PBEsol gives Mn2Rh3Ge (P-3m1) (at 6 GPa) a DOS near E$_F$ (about ±0.2 eV) of 0.320 states/eV per atom, a DOS spin polarization near E$_F$ of 49.30 %, a G$_{Hill}$ of 104.6 GPa, a modulus of elasticity (Hill average) of 274.9 GPa, a second-order elastic constant C$_{11}$ of 406.5 GPa and a second-order elastic constant C$_{12}$ of 182.3 GPa.
r²SCAN predicts that Hf$_2$CSe MAX phase has a DOS near E$_F$ (about ±0.2 eV) of 0.166 states/eV per atom.
vdW-DF2 gives Tl$_2$CrFCl$_3$ (Immm, orthorhombic) a DOS near E$_F$ (about ±0.2 eV) of 0.255 states/eV per atom, a DOS spin polarization near E$_F$ of 100 % and a highest spin magnetic moment among all atomic sites of 3.803 Bohr magnetons.
PBEsol gives WMoIrCu (Pmm2, orthorhombic) a DOS near E$_F$ (about ±0.2 eV) of 0.673 states/eV per atom and an average Fermi velocity of 4.091 10⁵ m/s.
HSE06 predicts that PuOs$_2$Ge$_2$ (I4/mmm, tetragonal) has a DOS near E$_F$ (about ±0.2 eV) of 0.407 states/eV per atom, a DOS spin polarization near E$_F$ of 0.00 % and a highest spin magnetic moment among all atomic sites of 4.984 Bohr magnetons.
WC gives Ba$_2$CuO$_2$F$_2$ (I4/mmm, tetragonal) (at 2 gigapascals) a DOS near E$_F$ (about ±0.2 eV) of 0.107 states/eV per atom.
PBEsol gives NiPtSe$_2$ (Pnnm, orthorhombic) (in the NiPdSe$_2$ lattice) a DOS near E$_F$ (about ±0.2 eV) of 0.566 states/eV per atom.
LAK gives RhCo$_2$Ir$_2$Al$_5$ (P4/mmm, tetragonal) a DOS near E$_F$ (about ±0.2 eV) of 0.184 states/eV per atom, a DOS spin polarization near E$_F$ of 30.01 % and a highest spin magnetic moment among all atomic sites of 0.751 Bohr magnetons.
r²SCAN predicts that WGaP (C2, monoclinic) (+1.5% isotropic strain within the (001) plane) has a DOS near E$_F$ (about ±0.2 eV) of 0.281 states/eV per atom, a strain-induced change in total energy of 5.174 meV per atom and an average in-plane stress (tensile positive) of 3.892 GPa.
r²SCAN predicts that Ta$_6$FeBi$_2$ (P$\bar{6}$2m, hexagonal) (in the Ta$_6$FeSb$_2$ lattice) has a DOS near E$_F$ (about ±0.2 eV) of 0.579 states/eV per atom.
vdW-DF3-opt1 gives V$_2$MoGe$_2$ (P4/mbm, tetragonal) (+2% isotropic strain within the (110) plane) a DOS near E$_F$ (about ±0.2 eV) of 0.928 states/eV per atom.
LDA gives Ti2NbWC3 (Cm) (+2.4% biaxial strain in the (001) plane) (remark: doubtful: the average over energy may be far from the value at the Fermi level itself, and can even change the other way) a DOS near E$_F$ (about ±0.2 eV) of 0.414 states/eV per atom.